## Si0.5Ge0.5(100), with OH on each dimer's Si and H on its Ge, on alternate sides of the row, band of the skeletal bend at Mo bonded to Cl and three O (one mode per cell) at the reacting site after the step O-H* + MoO2Cl2 → O-MoO2Cl* + HCl, 1.2 nm² cell
DFT-PBEsol results
remark: not checked against measurements; one random arrangement of the alloy; the product may have lower forms
infrared intensity I⊥ (per cell, field perpendicular to the surface plane): 0.1 km/mol

## N-terminated (10-11) surface of epsilon-phase TaN containing one Si-on-Ta point defect at a depth of 3.7 Å
rev-vdW-DF2 results
remark: metastable, as a structure with a displaced host atom lies lower
minimum Si–Ta interatomic distance: 2.63 angstrom